| crystal | system | method | remark | ΔEB(O 1s, initial state) with respect to the pristine-film O average [eV] | initial-state O 1s core-level binding energy shift relative to the same atom in the defect-free structure [eV] |
|---|---|---|---|---|---|
| a-InGaZnO₄ obtained at a quenching rate of 3 K ps⁻¹ | O atom (neighbours Ga at 1.87 Å (which has 4 O), Zn at 2.00 Å (4 O), Zn at 2.13 Å (4 O), In at 2.22 Å (6 O); 2.42 Å from the defect) at interstitial H (charge -1; as H on metal; nearest metals Zn at 1.7 Å, Zn at 1.9 Å, In at 2.2 Å, Ga at 2.7 Å and Ga at 3.1 Å) | DFT (r2SCAN) | not checked against measurements; a learned potential made the glass; usually not the lowest form at this charge; includes a lasting rearrangement of the glass; without the cell's charged background, about 0.2 eV higher per unit of positive charge; with the core hole its sign may differ | 0.07 | -0.37 |